Simulation summary

* Sc at the bcc Mo Σ9 (221)[1-10] symmetric tilt GB, replacing Mo at the most open boundary site, coverage of one solute atom per 0.89 nm²: DFT (r2SCAN) (remark: this method missed its lab check) segregation energy from a substitutional site in bulk Mo (negative if bound) -1.34 eV